Q: What does harmonic transition-state theory on rev-vdW-DF2 give for the reaction Ti(HCl)(NH)Cl2* → Ti(NH)Cl2* + HCl* on N/Ti-terminated TiN(100) (remark: this method missed its lab check on barriers; freeing the products takes more than this barrier; a reactant or product has no intact minimum)?
A: The log10 k_fwd (s⁻¹) at 200 °C is 11.6, the log10 k_fwd (s⁻¹) at 300 °C is 11.9 and the log10 k_fwd (s⁻¹) at 400 °C is 12.0.